Calculated properties

Tl3SrNi2F9 (space group P-3m1, No. 164) by r2SCAN+U → absolute value of eQV_zz/h at the nickel nucleus 0.626 MHz, highest Ni NQR frequency 0.313 MHz
Ti6PdSb2 (space group P-62m, No. 189) by r2SCAN → first-neighbor distance r(Ti–Pd) 2.54 Å, first-neighbor distance r(Ti–Sb) 2.80 Å
ReCl2F6 (space group Pc, No. 7) by r2SCAN+rVV10 → mean Bader charge on rhenium atoms 3.26 e, mean Bader charge on chlorine atoms 0.03 e, mean Bader charge on fluorine atoms -0.55 e
CoNi3Ge4 (space group Pm, No. 6) by r2SCAN → CIE L* 77, color coordinate a* 0.00, CIE 1976 b* coordinate 5, CIE 1976 a,b chroma 5
Pb8O5(PO4)2 (space group C2/m, No. 12) by r2SCAN+rVV10 → b-axis hole mass mh,b 1.5 m0, mh at 2° to [100] 4.9 m0
barium tetrafluorostannate (space group Cmcm, No. 63) by r2SCAN → effective hole mass along the crystallographic c axis 1.5 m0, effective mass of holes in the a direction 1.9 m0
MoRh2Ir (space group Cmcm) by r2SCAN → mean Mo Bader volume 12.2 Å³, mean Rh Bader volume 14.1 Å³, mean Ir Bader volume 16.2 Å³
WPt3 (space group I4/mmm) by r2SCAN → mean Bader charge on tungsten atoms 1.37 e, mean Bader charge on platinum atoms -0.46 e